compound; space group; case; functional; remark; result; lab value
monoclinic BaSr2Co3O6; C2, no. 5; -; PET-OMat-S (machine-learned potential); -; "Hill shear modulus 28.34 GPa; E_Hill 76.60 GPa; largest normal-mode wavenumber at the simulation cell's Brillouin-zone center 564.3 cm-1; excess enthalpy over a mechanical mixture of P3121 BaCoO2 and P3121 SrCoO2 -0.024 meV per atom; Poisson's ratio (Hill) 0.352; longitudinal sound speed in the polycrystalline material 4.993 km/s"; -
monoclinic K6BiSbS8; Cm, no. 8; -; DFT-PBE; -; V/N 30.9 Å3/atom; -
BaMg2; P63/mmc; (10-10) surface, 5.6 Å film; AM05; doubtful: it includes the strain energy of another functional's geometry; surface energy per unit area 0.67 J/m^2; -
monoclinic SnGeSSe; P2_1/m, no. 11; nanosheet, 1 layer; DFT (LDA); -; calculated Eg^dir 1.188 eV; -
HfTeS; -; nanosheet; DFT-PBE; doubtful: it includes the strain energy of another functional's geometry; E_mix (reference: HfS2 and HfTe2 sheets of the same type) 15.36 meV per atom; -
YInScAlO6; R3; Zn substituting for Al, 1 in 4; SevenNet-l3i5 (machine-learned potential); -; ΔE_sub 4.94 eV; -
SiO2; P6322; -; DFT-PBEsol; -; "calculated widest DOS gap near the Fermi level EF 5.460 eV; calculated E_LUMO − E_HOMO 5.460 eV"; SiO2 (quartz, P3121): band gap 9.0 eV (approximate)
tetragonal ordered Sr0.5Ca0.5; P4/mmm, no. 123; neutral vacant Sr site, 32-atom cell, Sr-rich; DFT-r2SCAN; -; formation energy 1.22 eV; -